Calculated properties

Compound; Symmetry; Method; Remark; Formation enthalpy [eV/atom]; observed
SrLi2PH; Cmcm, #63; vdW-DF-cx; -; -0.84; -
SrSeO4; P21/c; MACE-MPA-0 (machine-learned potential); -; -1.87; formation enthalpy = -1143 kJ/mol (298 K)
In4Al8Fe9; P1, #1; HSE06; doubtful: it includes the strain energy of another functional's geometry; -0.03; -
Zn4TeSe3; I4mm, #107; r2SCAN+rVV10; -; -0.57; -
BiGa3Sb2Se6Te3; P31m, #157; HSE06+D3(BJ); doubtful: it includes the strain energy of another functional's geometry; -0.34; -
V2Pd3S8; P-3m1, #164; rVV10; -; -0.68; -
Co8Fe; I4/mmm, #139; PET-OMat-S (machine-learned potential); -; 0.01; -
Ga11Ti5; P4mm, #99; r2SCAN+D3(BJ); doubtful: it includes the strain energy of another functional's geometry; -0.46; -
Al4Au8CaSr3; Imm2, #44; PBEsol; -; -0.64; -
AuPtK5O2; P4/mmm, #123; r2SCAN; -; -0.84; -
Pb5STe4; C2/m, #12; PBEsol; -; -0.40; -
Au4Er; I4/m, #87; PBEsol; -; -0.56; -
SnCsTe2S; P-1, #2; LDA; doubtful: it relaxed to a cell whose proportions differ from the given one's by over 8%; -0.61; -
ZnPt5Ti4; P4/mmm, #123; HSE06; doubtful: it includes the strain energy of another functional's geometry; -0.96; -
Pb5Co11; Pm-3m, #221; HSE06; doubtful: it includes the strain energy of another functional's geometry; 0.41; -
CrBaS2; P4/nmm, #129; SevenNet-l3i5 (machine-learned potential); -; -1.32; -